Calculated properties

Calculations on W2MoSiC4 [P3m1] (P3m1 order with 30% unlike pairs) with optB88-vdW (remark: doubtful: it includes the strain energy of another functional's geometry) yield a ΔE_f of 0.3 eV atom⁻¹. With PET-OMat-S (machine-learned potential), we obtain for BaSrPd₂Rh₄In₈ [P2/m, #10] a ΔE_f of -0.4 eV atom⁻¹. With DFT (PBEsol), we obtain for Na₂YBiO₄ [P2/m, #10] a ΔE_f of -2.1 eV atom⁻¹. Calculations on Sn₂Si₅C [P3m1, #156] with DFT (PBEsol) yield a ΔE_f of 0.5 eV atom⁻¹. With PET-OMat-S (machine-learned potential), we obtain for NdCuIn3 [I4mm] a ΔE_f of -0.3 eV atom⁻¹. In experiments on ZnSe (F-43m), the formation enthalpy is -163 kJ/mol (298 K). With HSE06 hybrid DFT, we obtain for wurtzite ZnSe [P6₃mc, #186] (initial structure: wurtzite) (remark: doubtful: it includes the strain energy of another functional's geometry) a ΔE_f of -0.9 eV atom⁻¹. Calculations on FePt₃Ni₃ [R3m, #160] with DFT (PBEsol) yield a ΔE_f of 0.0 eV atom⁻¹. With DFT-LDA, we obtain for Sn₃Si₃N₈ [C2, #5] (remark: doubtful: it includes the strain energy of another functional's geometry) a ΔE_f of -0.8 eV atom⁻¹. With r2SCAN meta-GGA, we obtain for Hf₃Zr₂RuN₆ [P3m1, #156] a ΔE_f of -1.4 eV atom⁻¹. With r2SCAN meta-GGA, we obtain for Cu₂CdSnSe₄ [Pmm2, #25] a ΔE_f of -0.4 eV atom⁻¹. With optPBE-vdW, we obtain for MgCd₅ZnTe₇ [R3m, #160] (remark: doubtful: it includes the strain energy of another functional's geometry) a ΔE_f of -0.5 eV atom⁻¹. With r2SCAN meta-GGA, we obtain for CrBrI₂ [Cmcm, #63] (remark: not the ground state; doubtful: it includes the strain energy of another functional's geometry) a ΔE_f of -0.9 eV atom⁻¹. With DFT (PBEsol), we obtain for Ni₂Ir₂GeSi [P4/mmm, #123] a ΔE_f of -0.3 eV atom⁻¹. With PET-MAD-S 1.6 (machine-learned potential), we obtain for NaSn₂As₂ [R3̄m, #166] a ΔE_f of -0.3 eV atom⁻¹. Calculations on cubic BaPbO3 [Pm-3m] with RPA@r2SCAN yield a ΔE_f of -1.9 eV atom⁻¹. With MACE-MPA-0 (machine-learned potential), we obtain for KAuO2 [Cmcm] a ΔE_f of -0.9 eV atom⁻¹. With r2SCAN meta-GGA, we obtain for Ir3CuZn4 [Cmcm] a ΔE_f of -0.2 eV atom⁻¹. With SCAN, we obtain for Sc₂Pt₆B [Fm3̄m, #225] (remark: doubtful: it includes the strain energy of another functional's geometry) a ΔE_f of -1.1 eV atom⁻¹. Calculations on FeBiO4 [I41/a] with DFT (PBEsol) yield a ΔE_f of -1.1 eV atom⁻¹. With WC, we obtain for BaAgSn₆ [P4/mmm, #123] a ΔE_f of -0.2 eV atom⁻¹. Calculations on MnPt₂Al [Cmmm, #65] with vdW-DF2 (remark: not the ground state; doubtful: it includes the strain energy of another functional's geometry) yield a ΔE_f of -0.6 eV atom⁻¹. Calculations on Cs₂SnH₅F [I4mm, #107] with DFT-LDA yield a ΔE_f of -0.7 eV atom⁻¹. Calculations on ZrAgGe [I4/mmm, #139] with OFR2 (remark: doubtful: it includes the strain energy of another functional's geometry) yield a ΔE_f of -0.5 eV atom⁻¹. Calculations on C₁₈H₁₀Br₂O₂S₂ [P2₁/c, #14] with DFT-LDA (remark: doubtful: it includes the strain energy of another functional's geometry) yield a ΔE_f of -0.1 eV atom⁻¹.